Simulation summary

non-crystalline 35.1Y$_{2}$O$_{3}$–64.9ZrO$_{2}$ (mol%) was studied in r2SCAN meta-GGA (remark: a learned potential made the glass), where its static relative permittivity equals 20.6.

Within r2SCAN meta-GGA, non-crystalline Si$_{67}$N$_{18}$O$_{10}$B$_{5}$ (2.483 g/cm3) (remark: a learned potential made the glass) is found to have a static relative permittivity of 13.4.

Within r2SCAN meta-GGA, non-crystalline Si$_{0.67}$Ca$_{0.33}$O$_{0.96}$N$_{0.473}$ (remark: a learned potential made the glass) is found to have a static relative permittivity of 8.49.

Within r2SCAN meta-GGA, non-crystalline 57.1ZnO–16.1In$_{2}$O$_{3}$–18.6ZrO$_{2}$–8.1Ga$_{2}$O$_{3}$ (mol%) (remark: a learned potential made the glass) is found to have a static relative permittivity of 16.7.

Within r2SCAN meta-GGA, non-crystalline 37.9Al$_{2}$O$_{3}$–46.9ZrO$_{2}$–15.2SiO$_{2}$ (mol%) (remark: a learned potential made the glass) is found to have a static relative permittivity of 11.9.

non-crystalline 53HfO$_{2}$–27SiO$_{2}$–20MgO (mol%) was studied in r2SCAN meta-GGA (remark: a learned potential made the glass), where its static relative permittivity equals 13.5.

Within r2SCAN meta-GGA, non-crystalline 32HfO$_{2}$–68TeO$_{2}$ (mol%) (remark: a learned potential made the glass) is found to have a static relative permittivity of 16.8.

non-crystalline Si (2.075 g/cm3) was studied in r2SCAN meta-GGA (remark: a learned potential made the glass), where its static relative permittivity equals 14.6.

non-crystalline 74.1La$_{2}$O$_{3}$–21.4SiO$_{2}$–4.5Al$_{2}$O$_{3}$ (mol%) was studied in r2SCAN meta-GGA (remark: a learned potential made the glass), where its static relative permittivity equals 22.6.

non-crystalline Sb$_{45}$S$_{55}$ was studied in r2SCAN meta-GGA (remark: a learned potential made the glass), where its static relative permittivity equals 22.2.

non-crystalline 44.9Al$_{2}$O$_{3}$–47.8MgO–7.2SiO$_{2}$ (mol%) was studied in r2SCAN meta-GGA (remark: a learned potential made the glass), where its static relative permittivity equals 8.30.

Within r2SCAN meta-GGA, non-crystalline 55.1ZnO–23.2Al$_{2}$O$_{3}$–21.7B$_{2}$O$_{3}$ (mol%) (remark: a learned potential made the glass) is found to have a static relative permittivity of 8.26.

amorphous As43Se57 was studied in r2SCAN meta-GGA (remark: a learned potential made the glass), where its static relative permittivity equals 12.4.

Within r2SCAN meta-GGA, non-crystalline Si$_{0.7}$Al$_{0.3}$O$_{1.463}$N$_{0.258}$ (remark: a learned potential made the glass) is found to have a static relative permittivity of 5.91.

non-crystalline 66.3ZrO$_{2}$–25TiO$_{2}$–8.7La$_{2}$O$_{3}$ (mol%) was studied in r2SCAN meta-GGA (remark: a learned potential made the glass), where its static relative permittivity equals 22.9.

Within r2SCAN meta-GGA, non-crystalline Ge$_{35}$As$_{16}$Te$_{49}$ (remark: a learned potential made the glass) is found to have a static relative permittivity of 25.4.

non-crystalline Si$_{0.8}$B$_{0.2}$O$_{1.244}$N$_{0.437}$ was studied in r2SCAN meta-GGA (remark: a learned potential made the glass), where its static relative permittivity equals 4.55.

non-crystalline Ge$_{45}$Se$_{36}$Te$_{19}$ was studied in r2SCAN meta-GGA (remark: a learned potential made the glass), where its static relative permittivity equals 19.9.

non-crystalline As$_{33}$Sb$_{31}$S$_{26}$Se$_{10}$ was studied in r2SCAN meta-GGA (remark: a learned potential made the glass), where its static relative permittivity equals 22.1.

non-crystalline Ge$_{27}$As$_{15}$Se$_{58}$ was studied in r2SCAN meta-GGA (remark: a learned potential made the glass), where its static relative permittivity equals 9.63.

non-crystalline As$_{15}$Se$_{85}$ was studied in r2SCAN meta-GGA (remark: a learned potential made the glass), where its static relative permittivity equals 9.40.

Within r2SCAN meta-GGA, non-crystalline 89Ta$_{2}$O$_{5}$–11Sc$_{2}$O$_{3}$ (mol%) (remark: a learned potential made the glass) is found to have a static relative permittivity of 18.5.

Within r2SCAN meta-GGA, non-crystalline 75SnO$_{2}$–19Al$_{2}$O$_{3}$–6ZnO (mol%) (remark: a learned potential made the glass) is found to have a static relative permittivity of 13.5.

Within r2SCAN meta-GGA, non-crystalline 50Al$_{2}$O$_{3}$–28La$_{2}$O$_{3}$–22Nb$_{2}$O$_{5}$ (mol%) (remark: a learned potential made the glass) is found to have a static relative permittivity of 15.2.

Within r2SCAN meta-GGA, non-crystalline 72.4Ta$_{2}$O$_{5}$–27.6ZrO$_{2}$ (mol%) (remark: a learned potential made the glass) is found to have a static relative permittivity of 18.4.

Within r2SCAN meta-GGA, non-crystalline 61.3Al$_{2}$O$_{3}$–9.9B$_{2}$O$_{3}$–19.8GeO$_{2}$–9Y$_{2}$O$_{3}$ (mol%) (remark: a learned potential made the glass) is found to have a static relative permittivity of 9.42.

non-crystalline As$_{10}$Se$_{90}$ was studied in r2SCAN meta-GGA (remark: a learned potential made the glass), where its static relative permittivity equals 8.78.

non-crystalline 67.5SiO$_{2}$–18.5Na$_{2}$O–13.9B$_{2}$O$_{3}$ (mol%) was studied in r2SCAN meta-GGA (remark: a learned potential made the glass), where its static relative permittivity equals 5.20.

non-crystalline 34.2Al$_{2}$O$_{3}$–36.2CaO–29.5BaO (mol%) was studied in r2SCAN meta-GGA (remark: a learned potential made the glass), where its static relative permittivity equals 12.1.

amorphous Ge22Se39Te39 was studied in r2SCAN meta-GGA (remark: a learned potential made the glass), where its static relative permittivity equals 14.6.

non-crystalline 86.3HfO$_{2}$–5.3Al$_{2}$O$_{3}$–8.4ZrO$_{2}$ (mol%) was studied in r2SCAN meta-GGA (remark: a learned potential made the glass), where its static relative permittivity equals 19.8.

non-crystalline Si$_{0.47}$La$_{0.28}$Al$_{0.25}$O$_{0.96}$N$_{0.517}$ was studied in r2SCAN meta-GGA (remark: a learned potential made the glass), where its static relative permittivity equals 14.2.